{"compound": "pre-reaction complex for the gas-phase abstraction reaction ZrF4 + H → ZrF3 + HF", "system": "doublet", "method": "PW6B95-D3(BJ)//ωB97X-D3(BJ)", "remark": "not checked against measurements", "enthalpy relative to the separated reactants at 298 K [kJ mol⁻¹]": 0.6}
{"compound": "an isolated pair of neutral Be and Sn atoms", "system": "lowest electronic state found, classical scattering by the repulsive part of the potential, Be striking Sn at rest, by laboratory energy", "method": "scalar-relativistic r²SCAN", "remark": "not checked against measurements", "nuclear stopping cross-section ε_n at an incident energy of 108 eV [eV Å²]": 35.0, "nuclear stopping cross-section ε_n at an incident energy of 323 eV [eV Å²]": 57.3, "nuclear stopping cross-section ε_n at an incident energy of 1076 eV [eV Å²]": 83.5, "nuclear stopping cross-section ε_n at an incident energy of 3228 eV [eV Å²]": 104}